Within a dielectric-dependent hybrid with spin–orbit coupling, β-Al0.25Ga1.75O3/β-Al1.25Ga0.75O3 on β-Al0.25Ga1.75O3(001) (remark: this method failed a lab check: barrier for holes) is found to have a valence band offset ΔE$_{v}$ (positive if lower in β-Al$_{1.25}$Ga$_{0.75}$O$_{3}$) of 0.174 eV. Within a dielectric-dependent hybrid with spin–orbit coupling, AgNbO3/SrHf0.75Ti0.25O3 on SrHf0.75Ti0.25O3(001) is found to have a valence band offset ΔE$_{v}$ (positive if lower in SrHf$_{0.75}$Ti$_{0.25}$O$_{3}$) of 1.104 eV, a calculated E$_{g}$(AgNbO$_{3}$) of 2.204 eV and a calculated E$_{g}$(SrHf$_{0.75}$Ti$_{0.25}$O$_{3}$) of 4.862 eV. Within HSE06 with spin–orbit coupling, the Ge/Cd$_{0.375}$Zn$_{0.625}$S heterojunction, pseudomorphic on Ge(110) is found to have a valence band offset ΔE$_{v}$ (positive if lower in Cd0.375Zn0.625S) of 2.019 eV, a calculated E$_{g}$(Ge) of 0.716 eV and a calculated E$_{g}$(Cd0.375Zn0.625S) of 2.563 eV. Within a dielectric-dependent hybrid with spin–orbit coupling, the NaSb0.25Ta0.75O3/PbTiO3 heterojunction, pseudomorphic on NaSb0.25Ta0.75O3(001) is found to have a valence band offset ΔE$_{v}$ (positive if lower in PbTiO$_{3}$) of -1.801 eV, a calculated E$_{g}$(NaSb0.25Ta0.75O3) of 4.882 eV and a calculated E$_{g}$(PbTiO$_{3}$) of 2.321 eV. Within HSE06 with spin–orbit coupling, Zn0.8125Mg0.1875Se0.1875Te0.8125/GaSb on GaSb(110) is found to have a valence band offset ΔE$_{v}$ (positive if lower in GaSb) of -1.018 eV, a calculated E$_{g}$(Zn$_{0.8125}$Mg$_{0.1875}$Se$_{0.1875}$Te$_{0.8125}$) of 1.899 eV and a calculated E$_{g}$(GaSb) of 0.593 eV. Ge/Al0.5Ga0.5As on Ge(110) was studied in HSE06 with spin–orbit coupling, where its valence band offset ΔE$_{v}$ (positive if lower in Al$_{0.5}$Ga$_{0.5}$As) equals 0.913 eV, its calculated E$_{g}$(Ge) equals 0.716 eV and its calculated E$_{g}$(Al$_{0.5}$Ga$_{0.5}$As) equals 1.941 eV. the Zn$_{0.8125}$Mg$_{0.1875}$O/ZnO heterojunction, pseudomorphic on ZnO(0001) was studied in HSE06 with spin–orbit coupling (remark: this method failed a lab check: barrier for holes), where its valence band offset ΔE$_{v}$ (positive if lower in ZnO) equals -0.117 eV. Zn0.375Mg0.625Se/In0.3125Al0.6875As0.9375Sb0.0625 on InP(110) was studied in HSE06 with spin–orbit coupling, where its valence band offset ΔE$_{v}$ (positive if lower in In$_{0.3125}$Al$_{0.6875}$As$_{0.9375}$Sb$_{0.0625}$) equals -1.379 eV, its calculated E$_{g}$(Zn$_{0.375}$Mg$_{0.625}$Se) equals 2.878 eV and its calculated E$_{g}$(In$_{0.3125}$Al$_{0.6875}$As$_{0.9375}$Sb$_{0.0625}$) equals 1.540 eV. the Pb$_{0.5}$Sr$_{0.5}$SnO$_{3}$/KNbO$_{3}$ heterojunction, pseudomorphic on KNbO$_{3}$(001) was studied in a dielectric-dependent hybrid with spin–orbit coupling, where its valence band offset ΔE$_{v}$ (positive if lower in KNbO$_{3}$) equals 0.521 eV, its calculated E$_{g}$(Pb0.5Sr0.5SnO3) equals 3.367 eV and its calculated E$_{g}$(KNbO$_{3}$) equals 2.889 eV. the Ga$_{0.8125}$Al$_{0.1875}$N/AlN heterojunction, pseudomorphic on AlN(0001) was studied in HSE06 with spin–orbit coupling (remark: this method failed a lab check: barrier for holes), where its valence band offset ΔE$_{v}$ (positive if lower in AlN) equals 0.724 eV. Within HSE06 with spin–orbit coupling, MgS/GaAs on GaAs(110) is found to have a valence band offset ΔE$_{v}$ (positive if lower in GaAs) of -2.695 eV, a calculated E$_{g}$(MgS) of 4.532 eV and a calculated E$_{g}$(GaAs) of 1.304 eV. Within a dielectric-dependent hybrid with spin–orbit coupling, the Ag0.5K0.5TaO3/Na0.5K0.5NbO3 heterojunction, pseudomorphic on Ag0.5K0.5TaO3(001) is found to have a valence band offset ΔE$_{v}$ (positive if lower in Na0.5K0.5NbO3) of 0.096 eV, a calculated E$_{g}$(Ag0.5K0.5TaO3) of 3.584 eV and a calculated E$_{g}$(Na0.5K0.5NbO3) of 3.019 eV. Within a dielectric-dependent hybrid with spin–orbit coupling, the β-Al$_{0.25}$In$_{0.25}$Ga$_{1.5}$O$_{3}$/β-Al$_{0.75}$In$_{0.5}$Ga$_{0.75}$O$_{3}$ heterojunction, pseudomorphic on β-Ga$_{2}$O$_{3}$(010) (remark: this method failed a lab check: barrier for holes) is found to have a valence band offset ΔE$_{v}$ (positive if lower in β-Al$_{0.75}$In$_{0.5}$Ga$_{0.75}$O$_{3}$) of -0.021 eV. Within HSE06 with spin–orbit coupling, AlN/In0.0625Al0.75Ga0.1875N on AlN(0001) (remark: this method failed a lab check: barrier for holes) is found to have a valence band offset ΔE$_{v}$ (positive if lower in In$_{0.0625}$Al$_{0.75}$Ga$_{0.1875}$N) of -0.431 eV. Al0.6875Ga0.3125N/Al0.4375Ga0.5625N on AlN(0001) was studied in HSE06 with spin–orbit coupling (remark: this method failed a lab check: barrier for holes), where its valence band offset ΔE$_{v}$ (positive if lower in Al$_{0.4375}$Ga$_{0.5625}$N) equals -0.190 eV. Within a dielectric-dependent hybrid with spin–orbit coupling, the β-Al1.5In0.25Ga0.25O3/β-Ga0.75Al1.25O3 heterojunction, pseudomorphic on β-Ga0.75Al1.25O3(001) (remark: this method failed a lab check: barrier for holes) is found to have a valence band offset ΔE$_{v}$ (positive if lower in β-Ga0.75Al1.25O3) of -0.018 eV.